First-principles data

At the r2SCAN level, H at an interstitial site in low-density amorphous InGaZnO4, ρ = 5.53 g cm⁻³ (charge -1, with H bonded to Zn at 1.65 Å, Zn at 1.74 Å, and 2.91 Å from the nearest O) (remark: a learned potential made the glass; this method's wavenumbers just missed their lab check) shows a maximum harmonic vibrational wavenumber of H of 1638 cm-1 and a QTAIM charge of H of -0.43 e.